SnGeSeTe in P4mm; MACE-MPA-0 (machine-learned potential); formation enthalpy: -0.26 eV/atom
CsRbKIrBr6 in F-43m; PBEsol; formation enthalpy: -1.28 eV/atom
BaIrZn3 in I4mm; r2SCAN+SOC; formation enthalpy: -0.21 eV/atom
Al3GaS6 in P1; r2SCAN+D3(BJ)-ATM (remark: doubtful: it includes the strain energy of another functional's geometry); formation enthalpy: -1.20 eV/atom
Sr2CuInO3S in P4/nmm; MACE-MPA-0 (machine-learned potential); formation enthalpy: -1.90 eV/atom
TaIr in P4/mmm; RPA@r2SCAN; formation enthalpy: -0.63 eV/atom
CsRb2Br3F6 in C2/m; HSE06; formation enthalpy: -1.82 eV/atom
AgIn2GaF6 in P-3m1; PBEsol; formation enthalpy: -1.84 eV/atom
Cu3GeS4 in I-42m; MACE-MPA-0 (machine-learned potential); formation enthalpy: -0.35 eV/atom
Cd3Al3SbAs2Se3 in Cm; r2SCAN-L; formation enthalpy: -0.60 eV/atom
Ta2RuRh in Fm-3m; RPA@r2SCAN; formation enthalpy: -0.26 eV/atom
ZnS2 in Pa-3; PBEsol; formation enthalpy: -0.44 eV/atom
TaPt2S3Se3 in P3m1; rVV10; formation enthalpy: -0.55 eV/atom
Ag4Au2TaNbSe8 in P-4m2; r2SCAN; formation enthalpy: -0.45 eV/atom
BaSiN2 in I-42d; r2SCAN+rVV10; formation enthalpy: -1.34 eV/atom
MoAu5 in Cmmm; MACE-MPA-0 (machine-learned potential) (remark: not the ground state); formation enthalpy: 0.24 eV/atom
RbKZn2Bi2 in P-3m1; PET-OMat-S (machine-learned potential); formation enthalpy: -0.25 eV/atom
SmLa2O4Br in P4/mmm; PBEsol; formation enthalpy: -3.18 eV/atom
Ag2PbSiS2Se2 in C2; WC (remark: doubtful: it includes the strain energy of another functional's geometry); formation enthalpy: -0.37 eV/atom
Ti2GeSi3 in P4/mmm; PBEsol; formation enthalpy: -0.43 eV/atom
Pb3CdSnTe5 in R3m; SG4; formation enthalpy: -0.32 eV/atom
Cu3VO3Te in R3m; PBEsol; formation enthalpy: -0.89 eV/atom
Ag2GaAl2 in P2/m; PET-OMat-S (machine-learned potential); formation enthalpy: 0.06 eV/atom
BaAgO2 in Cmcm; r2SCAN; formation enthalpy: -1.44 eV/atom